DFT (PBE) predicts that In$_2$TeP [#166] has a formation enthalpy of -0.17 eV/atom. DFT (r2SCAN) predicts that Al$_2$Cs$_2$SO$_3$ [#166] (remark: doubtful: it includes the strain energy of another functional's geometry) has a formation enthalpy of -2.48 eV/atom.